Calculated properties

Crystal  Case  Theory  Remark  Result
CH3 adsorbed on the Al/Ni-terminated (110) surface of NiAl precovered with 1.2 iPr-dad per nm²  1.64 nm² cell, iPr-dad: 1,4-diisopropyl-1,4-diazabutadiene  RPBE//rev-vdW-DF2  the same calculation in rev-vdW-DF2 missed its lab check on clean surfaces  adsorption energy (negative if bound) -1.00 eV
CH3 adsorbed on Ir(111) precovered with 1.9 (Cp) per nm²  1.61 nm² cell  rev-vdW-DF2  this method missed its lab check on clean surfaces; the layer has a lower arrangement that the search missed  adsorption energy (negative if bound) -2.15 eV
CpH adsorbed on Al/Cu-terminated θ-CuAl2(101)  -  r²SCAN+rVV10//rev-vdW-DF2  the same calculation in rev-vdW-DF2 missed its lab check  adsorption energy (negative if bound) -0.94 eV; formation energy (against CH4(g) and H2(g)) 5.83 eV
CH4 on β-Si3N4(0001) with 6.0 H atoms bonded to surface Si and 6.0 NH groups per nm²  associative (non-dissociative) adsorption at 0.67 nm⁻²  ωB97M-V//r²SCAN+rVV10  not checked against measurements  adsorption energy (negative if bound) -0.20 eV